SrBaSi in Pnma, orthorhombic by r²SCAN -> frequency of the highest polar LO mode 235 cm-1
ScCoCa3O6 in R-3c, rhombohedral by r²SCAN+U -> frequency of the highest polar LO mode 674 cm-1
RbAsO2 (rubidium metaarsenite) in Pbcm, orthorhombic by r²SCAN -> frequency of the highest polar LO mode 856 cm-1
ScSbO4 in Cmmm, orthorhombic by r²SCAN -> frequency of the highest polar LO mode 837 cm-1
LaRhF6 in Fm-3m by r²SCAN (remark: has imaginary modes) -> frequency of the highest polar LO mode 621 cm-1
Ba2ZrSe2S2 in I4/mmm by r²SCAN and r²SCAN+rVV10 -> frequency of the highest polar LO mode 425 cm-1
Cu2BaO2 in I41/amd, tetragonal by r²SCAN -> frequency of the highest polar LO mode 638 cm-1
Ga2Li2GeS6 in Fdd2, orthorhombic by r²SCAN -> frequency of the highest polar LO mode 426 cm-1
MnZnS2 in P3m1, trigonal by r²SCAN and HSE06 -> frequency of the highest polar LO mode 348 cm-1
CuAsP in P21/c, monoclinic by r²SCAN -> frequency of the highest polar LO mode 365 cm-1
Ca4Al6O13 (C4A3) in I-43m, cubic by r²SCAN -> frequency of the highest polar LO mode 907 cm-1
Co3Cr4(PO4)6 in P-1 by r²SCAN+U and HSE06 -> frequency of the highest polar LO mode 1273 cm-1
AlInMnSe4 in I-4, tetragonal by r²SCAN+rVV10 and HSE06 -> frequency of the highest polar LO mode 384 cm-1
Ca3AsN in Pm-3m, cubic by r²SCAN -> frequency of the highest polar LO mode 475 cm-1
UCaLiF8 in I-4, tetragonal by r²SCAN+U and HSE06 -> frequency of the highest polar LO mode 560 cm-1
beta-PtO2 in Pnnm by r²SCAN -> frequency of the highest polar LO mode 731 cm-1